Calculations on Ta-doped ZnO (P63mc, 6.25% of Zn sites substituted, 2.6×10²¹ cm⁻³) (periodic array of neutral dopants, at the undoped r2SCAN lattice, lowest competing form, site symmetry 3m) with DFT (r2SCAN) (remark: not checked against measurements) yield an energy relative to the preferred form with site symmetry 1 of 0.11 eV, a mean radius R$_1$ of the first coordination shell of Ta of 1.926 Å, a min. NN distance of Ta of 1.892 Å, a maximum nearest-neighbor (NN) distance d$_{max}$ of Ta of 2.011 Å and a Ta offset from the regular lattice position of 0.12 Å.

With DFT (r2SCAN), we obtain for In2O3 (Ia-3) with B on 3.12% of the In sites (9.5×10²⁰ cm⁻³) (periodic array of neutral dopants, site beside 6 O, at the undoped r2SCAN lattice, third-lowest competing form, site symmetry 2) (remark: not checked against measurements) an energy relative to the preferred form with site symmetry 1 of 1.27 eV, a mean radius R$_1$ of the first coordination shell of B of 2.460 Å, a min. NN distance of B of 1.270 Å, a maximum nearest-neighbor (NN) distance d$_{max}$ of B of 3.211 Å and a B offset from the regular lattice position of 1.15 Å.